Calculated properties

* RbCuS (P63/mmc): hybrid DFT (HSE06) calculated minimum vertical gap between the valence and conduction bands 1.49 eV
* CuPt-type In0.5Ga0.5P: a fit to the RPA's screening (on r2SCAN's bands) inverse screening length μ 1.22 Å⁻¹
* ilmenite silver metaantimonate: r2SCAN+rVV10 net magnetization 0.00 μB/atom
* Ca3Cu3Si4 (No. 63): DFT (r2SCAN) volume per atom 19.0 Å³ per atom
* Mg(ClO4)(O2) (No. 22): DFT (r2SCAN) ρ 2.80 g/cm3, signed distance to the hull of all other phases (positive above) 243 meV atom⁻¹, atomization energy per atom 3.06 eV per atom
* Ba2Cu5O6Br2 (Imm2): r2SCAN+rVV10 volume per atom 19.4 Å³ per atom
* vanadium(IV) oxide(B): DFT (r2SCAN) ρ 4.07 g/cm3, signed distance to the hull of all other phases (positive above) -12 meV atom⁻¹, atomization energy per atom 6.09 eV per atom, electronic DOS g(EF) 0.29 per eV per atom [measured: density 4.05 g/cm³ (VO2(B)); VO2 (P21/c): cohesive energy 5.96 eV per atom (heats of formation)]
* FrCsSe2 (P-62m): DFT (r2SCAN) calculated band gap 1.26 eV